First-principles data

| Formula | Symmetry | System | Functional | Remark | Result |
|---|---|---|---|---|---|
| gas-phase dissociation Ir(dmae) → Ir + dmae | - | dmae: 2-dimethylaminoethoxo | ωB97M-V//ωB97X-D3(BJ) | not checked against measurements | bond dissociation energy at 0 K 3.34 eV |
| gas-phase reaction Ru(dmpd)2 → Ru(dmpd) + dmpd | - | dmpd: 2,4-dimethylpentadienyl | a collision-limit estimate on CCSD(T)//PBE0-D3(BJ) with Lindemann falloff | not checked against measurements | log10 of an upper bound on the rate constant in s⁻¹ (300 °C, in 100 Pa of N2) -21.5 |
| amorphous multicomponent oxide with In, Ga and Zn cations in a mole ratio of 2:1:3 | - | Zn atom (neighbours O at 1.88, 1.93 and 1.99 Å; H at 1.61 Å; nearest metal In at 2.94 Å; 1.61 Å from the defect) at interstitial H (charge 0; as H on metal; nearest metals Zn at 1.6 Å, Zn at 1.7 Å, Zn at 1.9 Å, Zn at 3.2 Å and Zn at 3.2 Å) | LAK on r2SCAN geometries | a learned potential made the glass; the structure isn't a minimum in HSE06; the isotropic part lacks core polarization; this form is never the stable one in HSE06 | isotropic ⁶⁷Zn hyperfine coupling 28.0 MHz; principal ⁶⁷Zn hyperfine value (smallest in size) 16.8 MHz; principal ⁶⁷Zn hyperfine value (middle in size) 20.0 MHz; principal ⁶⁷Zn hyperfine value (largest in size) 47.2 MHz |
| wurtzite GaN with La on 4.17% of the cation sites | - | stress-free, one quasi-random Ga46La2N48 cell | DFT-r2SCAN | not checked against measurements | static permittivity perpendicular to c (at fixed strain) 10.41; static permittivity along c (at fixed strain) 11.55 |
| amorphous Ta2O5 film surface with an areal OH density of 4.7/nm² | - | reaction MoCl5 → MoCl4* + Cl* at a full inhibitor layer of acetic acid (bound by AcOH + OH* → C2H3O2* + H2O; 3.9 per nm²), 1.27 nm² surface unit cell | r2SCAN+rVV10 | not checked against measurements; a lower path may exist; one patch of a glass that a learned potential made; the reference layer relaxed to a lower form; the slab has a lower form; the top may be a constrained point on the way into the layer | transition-state energy (relative to the separated reactants) -0.10 eV |
| aqueous cleavage of the Si-N bond of SiCl(OH)2-NHSiH3 (a cluster model of nitride with leftover Cl) by water (helped by H3PO4) | - | with 3 extra explicit water molecules and 1 M etchant, via an associative route | ωB97M-V/SMD//B3LYP-D4 | this method missed its lab check; ωB97M-V's Si-N barriers are far below those from measured etch rates | gas-phase electronic part of the Gibbs energy barrier at 25 °C -63.4 kJ/mol; continuum solvation part of the Gibbs energy barrier at 25 °C 47.7 kJ/mol; zero-point part of the Gibbs energy barrier at 25 °C 3.9 kJ/mol; thermal enthalpy part of the Gibbs energy barrier at 25 °C -4.2 kJ/mol; entropic (-TΔS) part of the Gibbs energy barrier at 25 °C 65.0 kJ/mol |
| amorphous multicomponent oxide with In, Ga and Zn cations in a mole ratio of 1:1:2 | - | O atom (bonded to 1 Ga and 3 Zn; 3.21 Å from the defect) at an O vacancy holding two H (charge +2; as one H on metal and a hydroxyl; the missing O was bonded to 3 In and 1 Zn; nearest metals Zn at 1.9 Å, In at 2.0 Å, In at 2.3 Å, In at 2.9 Å and Zn at 3.7 Å) | HSE06 on r2SCAN geometries | such values missed their lab check; a learned potential made the glass; the sign means little, as η is near 1 | quadrupole coupling C_Q of ¹⁷O -2.30 MHz |
| ruthenium interstitial in amorphous Cu50Ta50 | - | starting positions at the largest voids, after relaxation, mean over sites | RPBE on r2SCAN geometries | the same calculation in r2SCAN missed its lab check; a learned potential made the glass; other atoms move most in some hops; single hops understate the barrier to diffusion | barrier of the easiest single hop 0.87 eV |
| amorphous WO3 surface bearing 4.1 OH groups per square nanometer, a model of the native oxide on W metal | - | reaction Ru(dmbd)(CO)3 → Ru(dmbd)(CO)2* + CO (Ru(dmbd)(CO)3 = tricarbonyl(2,3-dimethylbutadiene)ruthenium), 1.46 nm² surface unit cell | rev-vdW-DF2//r2SCAN+rVV10 | not checked against measurements; one patch of a glass that a learned potential made | reaction energy (from the separated reactants to the adsorbed products) 0.87 eV; reaction energy (from the separated reactants to the separated products) 0.95 eV; desorption energy of the gaseous product 0.08 eV |
| CuAl2 (copper dialuminide) | #140 | randomly distributed Al vacancies, concentration 18% on the aluminum sublattice, 11.9 per 100 sites overall | DFT-PBEsol | the lattice partly rebuilt itself on relaxing; a cell changed shape, which a film might not allow | density of states at the Fermi level 0.31 states/(eV atom) |
| extra Rh atom in fluorosilicate glass (SiOF) with 7% F | - | q = 0 e, averaged over the simulation cells | DFT-r2SCAN | the glass is a bond-switching model | Bader charge of Rh (at the transition state of migration) 0.06 e; net spin moment (at the transition state of migration) 1 μB; distance from Rh to its nearest atom (at the transition state of migration) 2.14 Å; strain energy of the glass (at the transition state of migration) 1.62 eV |
| amorphous InGaZnO4 of low density (4.75 g/cm³) | - | metal with the most spin at an O vacancy (charge +1) | HSE06 on r2SCAN geometries | not checked against measurements; a learned potential made the glass; this method's Ga and In couplings were 30 to 70% too small in two measured radicals; the isotropic part lacks core polarization; such forms are almost never the stable ones; some sites may ionize in a larger cell | isotropic ¹¹⁵In hyperfine coupling (mean over 20 sites where that is In) 3557 MHz; isotropic ¹¹⁵In hyperfine coupling (lowest of 20 sites where that is In) 1763 MHz; isotropic ¹¹⁵In hyperfine coupling (highest of 20 sites where that is In) 6998 MHz; scatter (1σ) of the isotropic ¹¹⁵In hyperfine coupling (over 20 sites where that is In) 1503 MHz; isotropic ¹¹⁵In hyperfine coupling (mean over the 6 sites where it's bonded to 3 O) 4352 MHz; isotropic ¹¹⁵In hyperfine coupling (mean over the 12 sites where it's bonded to 4 O) 3107 MHz |
| monoclinic hafnium oxide | - | Hf-site As, total magnetization (μB): 1 for q = -4, 0 for q = -5 | HISS | it has rearranged away from the named sites; one charge is never the lowest (negative U); an unsure charge correction; such barriers missed their lab check, and real ones can be far lower | classical capture barrier from the configuration-coordinate curves (electron capture at charge -4) 0.04 eV; Marcus capture barrier (electron capture at charge -4) 0.04 eV |
| hafnon (hafnium silicate) | - | O-site vacancy, charge +1, spin 1/2, about Cs symmetry, nucleus: Hf with 7 O at 2.06 to 2.22 Å, 3.12 Å from the atom with the most spin | DFT-HSE06 | this charge is never the stable one; the isotropic part lacks core polarization | isotropic ¹⁷⁷Hf hyperfine coupling a -6.88 MHz; axial ¹⁷⁷Hf hyperfine coupling b (A∥ = a + 2b) 1.73 MHz |
| TiPt8 | #139 | - | RPBE | not checked against measurements | squared Drude plasma energy (along a) 30.1 eV²; squared Drude plasma energy (along c) 34.6 eV² |
| Al-doped InGaZnO4 (R3m, 25% of Zn sites substituted, 3.1×10²¹ cm⁻³) | - | periodically doped crystal, Ga and Zn segregated by layer, neutral dopants, cell held at the pristine r2SCAN size and shape, no spin-orbit interaction | HSE06 on r2SCAN geometries | not checked against measurements | Fermi level above the conduction band edge (undoped host with as many electrons in jellium) 2.116 eV |